When gaseous MoO2Cl(NEt2)⁻ (doublet, anion of: chloro(diethylamido)dioxomolybdenum) is calculated with ωB97X-D3(BJ), the N–Mo–O angle is 108 degrees and the ∠O–Mo–O is 116 degrees.
When gaseous MoO2Cl(NH2)⁻ (doublet, anion of: amidochlorodioxomolybdenum) is calculated with ωB97X-D3(BJ) (remark: a structure keeps a stray imaginary mode), the N–Mo–O angle is 111 degrees and the ∠O–Mo–O is 116 degrees.